DFT results

| formula | system | theory | remark | Ge 2p binding-energy shift from the defect-free crystal in the initial-state approximation (average of 3 atoms 2.6 Å from the defect center) [eV] | Ge 2p binding-energy shift from the defect-free crystal in the initial-state approximation (average of 3 atoms 3.3 Å from the defect center) [eV] | Ge 2p binding-energy shift from the defect-free crystal in the initial-state approximation (average of 5 atoms 4.0 Å from the defect center) [eV] | Ge 2p binding-energy shift from the defect-free crystal in the initial-state approximation (average of 2 atoms 4.3 Å from the defect center) [eV] | Ge 2p binding-energy shift from the defect-free crystal in the initial-state approximation (average of 3 atoms 4.8 Å from the defect center) [eV] |
|---|---|---|---|---|---|---|---|---|
| α-Ge | (C_Ge–Sn_Ge) defect complex, at the measured lattice, charge 0 | r²SCAN | such values missed their lab check; one k-point can split like atoms by about 0.3 eV | 0.40 | -0.10 | 0.06 | -0.06 | 0.00 |